WC gives CuPt₄Ni₃ (I4/mmm) a magnetic moment per atom of 0.41 μ_B/atom.